r²SCAN+rVV10 run on rearranged form of amorphous Si3N4 with F and NH, after replacing 5.2 N per nm² by 3 F each, surface area of 1.16 nm² per cell (remark: a rebuilt layer, which a real surface needn't reach; from a provisional projection; one patch of a glass that a learned potential made) finished: back-bond strength as mean ICOHP before modification, Si–N bonds that stay intact at surface Si bonding to 1 added F = -8.05 eV, mean ICOHP of the intact Si–N back bonds after modification, for surface Si bonded to 1 added F = -8.29 eV
r²SCAN+rVV10 run on HCl-adsorbed AlN(10-10) (surface density 6.5 HCl nm⁻², no preadsorbed species), surface area of 0.93 nm² per cell (remark: from a provisional projection) finished: back-bond strength as mean ICOHP before modification, Al–N bonds that stay intact at surface Al bonding to 1 added Cl = -6.41 eV, mean ICOHP of the intact Al–N back bonds after modification, for surface Al bonded to 1 added Cl = -5.33 eV
r²SCAN+rVV10 run on TiN(100) slab, initially bare, with H surface coverage of 5.6 atoms per square nanometre, surface area of 0.71 nm² per cell (remark: a rebuilt layer, which a real surface needn't reach; from a provisional projection) finished: back-bond strength as mean ICOHP before modification, Ti–N bonds that stay intact at surface Ti bonding to 1 added H = -3.30 eV, mean ICOHP of the intact Ti–N back bonds after modification, for surface Ti bonded to 1 added H = -3.48 eV
r²SCAN+rVV10 run on (0001)-oriented GaN with OH (θ = 0.75) and H2O (θ = 0.25) preadsorbed on separate top Ga atoms, plus HF adsorbed at an areal density of 5.7 × 10¹⁴ cm⁻², surface area of 1.05 nm² per cell (remark: a rebuilt layer, which a real surface needn't reach; from a provisional projection; the polar slab has an unscreened field; the starting surface has a lower form) finished: back-bond strength as mean ICOHP before modification, Ga–N bonds that stay intact at surface Ga bonding to 1 added F = -5.64 eV, mean ICOHP of the intact Ga–N back bonds after modification, for surface Ga bonded to 1 added F = -5.74 eV